Computed values

We ran B3LYP-D4/C-PCM with no outer waters on [Cu(H2PO2)(H2O)5]+ (solvent: water) (octahedral, doublet, ligand bound by 1 O; ligand, in any protonation state: hypophosphite) and found that its bond length from Cu to the ligand's O is 1.957 Å, its shortest bond length from Cu to water is 2.032 Å and its longest bond length from Cu to water is 2.366 Å.